3C-SiC, P–vacancy defect pair (P_Si–V_C), 3C polytype, charge +2, C3v symmetry, atom: the defect's P, with 3 C as neighbours; HSE06 at r²SCAN's lattice; Einstein wavenumber ν̃_E in the stiffest direction with the remaining atoms held fixed: 470 1/cm
β-Si₃N₄, Si-on-N antisite (Si_N), charge +2, C1 but nearly C3 symmetry, atom: the defect's Si, with 1 N and 3 Si as neighbours; PBEsol at r²SCAN's lattice; Einstein wavenumber ν̃_E in the stiffest direction with the remaining atoms held fixed: 458 1/cm
Si, C–Ga defect pair (C_Si–Ga_Si), charge -1, C3v symmetry, atom: the defect's C, with 3 Si and 1 Ga as neighbours; DFT (r2SCAN); Einstein wavenumber ν̃_E in the stiffest direction with the remaining atoms held fixed: 596 1/cm; second-highest vibrational wavenumber from the single-atom partial Hessian (all other atoms frozen): 591 1/cm; Einstein wavenumber along the softest principal axis (all other atoms fixed): 503 1/cm